{"compound": "Fe2ZnAl", "space_group": "P4/mmm", "system": "neutral missing Zn atom (VZn), 32-atom supercell", "method": "HSE06 hybrid DFT", "density of states within about 0.4 eV of the Fermi energy [states/eV per atom]": 0.348, "spin polarization near the Fermi level [%]": -34.58, "maximum local spin moment [Bohr magnetons]": 3.090}
{"compound": "ErAu4(110) slab", "space_group": "I4/m", "system": "9.4 Å thin film", "method": "r2SCAN meta-GGA", "WF [eV]": 4.81}
{"compound": "AlB3N2P2", "space_group": "Cm", "system": "nanosheet, number of layers: 1", "method": "evGW0@r²SCAN", "optical absorption of the free-standing film at λ = 589 nm [%]": 0.000, "optical absorption of the free-standing film at λ = 193 nm [%]": 9.083}
{"compound": "Y2FeCo3(10-10) slab", "space_group": "P6_3/mmc", "system": "13.2 Å thin film", "method": "HISS", "remark": "doubtful: the cells may be in different spin or electronic states, so their differences needn't come from the stated change", "density of states within about 0.2 eV of the Fermi energy [states/eV per atom]": 0.340, "spin polarization near the Fermi level [%]": 18.70, "maximum local spin moment [Bohr magnetons]": 3.000}
{"compound": "TaNb2Mo3", "space_group": "P4/mmm", "system": "V substituting for Nb, 1 in 8", "method": "r2SCAN meta-GGA", "density of states within about 0.4 eV of the Fermi energy [states/eV per atom]": 0.728}
{"compound": "Ir3Pt(11-20) slab", "space_group": "R-3m", "system": "5.5 Å thin film", "method": "r²SCAN+rVV10", "WF [eV]": 5.23}
{"compound": "eulytine (bismuth orthosilicate)", "system": "Se on the Si site (SeSi), 1 in every 6 substituted", "method": "GGA-PBEsol", "remark": "doubtful: two programs disagree under PBEsol", "energy of substitution [eV]": 7.42}
{"compound": "ordered Sn0.8Ge0.2S0.2Se1.8", "space_group": "Cm", "system": "nanosheet, number of layers: 1", "method": "optPBE-vdW", "remark": "doubtful", "electron affinity [eV]": 5.55}
{"compound": "MgZnSSe", "space_group": "Cm", "system": "Cu substituting for Zn (site 1 of 3), 1 in 9", "method": "vdW-DF2", "remark": "doubtful: it includes the strain energy of another functional's geometry", "energy of substitution [eV]": 1.80}
{"compound": "ordered In0.125Ga0.875Te0.375Se0.625", "space_group": "P3m1", "system": "P on the Se site (PSe) (site 3 of 5), 1 in every 15 substituted", "method": "DFT-LDA", "remark": "doubtful", "total magnetization of the cell [Bohr magnetons]": 0.000, "maximum local spin moment [Bohr magnetons]": 0.000}
{"compound": "Nb5Te4", "space_group": "I4/m", "system": "Re on the Nb site (ReNb) (12-fold site), 1 in every 25 substituted", "method": "HSE06 hybrid DFT", "density of states within about 0.4 eV of the Fermi energy [states/eV per atom]": 0.325}
{"compound": "SnSbAs2", "space_group": "R3m", "system": "Pb on the Sb site (PbSb), 1 in every 7 substituted", "method": "MACE-MPA-0 (machine-learned potential)", "remark": "doubtful: it includes the strain energy of another functional's geometry", "energy of substitution [eV]": 0.09}
{"compound": "HfTi2VSe8", "space_group": "P2/m", "system": "nanosheet, 2 ML", "method": "r²SCAN+D3(BJ)", "total magnetic moment per atom [μB/atom]": 0.10}
{"compound": "SrRh2Bi2(100) slab", "space_group": "P2_1/m", "system": "9.6 Å thin film", "method": "r2SCAN meta-GGA", "density of states within about 0.2 eV of the Fermi energy [states/eV per atom]": 0.650}
{"compound": "ordered Cd0.25Zn0.75Se0.5Te0.5(010) slab", "space_group": "Cm", "system": "8.4 Å thin film", "method": "r²SCAN+D3(BJ)", "ionization potential (IP) [eV]": 5.80}
{"compound": "AgMnBr3", "space_group": "C2/m", "method": "MS0", "maximum local spin moment [Bohr magnetons]": 4.524}
{"compound": "ordered Zr0.625Ti0.375N", "space_group": "P4/mmm", "system": "Nb on the Zr site (NbZr) (site 3 of 3), 5% Nb doping", "method": "SOGGA", "density of states within about 0.4 eV of the Fermi energy [states/eV per atom]": 0.390}
{"compound": "ordered PbS0.2Se0.4Te0.4(100) slab", "space_group": "I4mm", "system": "9.3 Å thin film", "method": "DFT-LDA", "computed energy band gap [eV]": 0.68}
{"compound": "TlCuBiCl6", "space_group": "C2", "method": "DFT-LDA", "computed energy band gap [eV]": 0.25}
{"compound": "Ta2W3S5Se5", "space_group": "Cm", "system": "neutral S antisite on the Se site (SSe) (site 1 of 5), 30-atom supercell", "method": "rVV10", "density of states within about 0.4 eV of the Fermi energy [states/eV per atom]": 0.278}
{"compound": "BiSbS3", "space_group": "C2/m", "system": "sheet, 2 layers", "method": "rev-vdW-DF2", "cleavage energy [J/m^2]": 0.29}
{"compound": "2H-niobium(IV) selenide", "system": "I on the Se site (ISe), 1 in every 16 substituted", "method": "HISS", "remark": "doubtful: the cells may differ in a second way, such as a distortion that only some of them made, so their differences needn't come from the stated change", "density of states within about 0.4 eV of the Fermi energy [states/eV per atom]": 0.399}
{"compound": "Ba6Ni5O15", "space_group": "R32", "system": "Se on the Ni site (SeNi) (site 2 of 3), 1 in every 5 substituted", "method": "PBEsol+U", "total magnetization of the cell [Bohr magnetons]": 4.001, "maximum local spin moment [Bohr magnetons]": 1.746}
{"compound": "Ga3Al3N4As2", "space_group": "P3m1", "system": "Pb substituting for Al (next to 3 N), 1 in 9", "method": "r2SCAN meta-GGA", "lattice constant a [Å]": 3.436, "c lattice constant [Å]": 17.37, "⟨dNN⟩ (dopant site, 3-fold coordination) [Å]": 2.564, "relative change in mean atomic volume [%]": 3.812}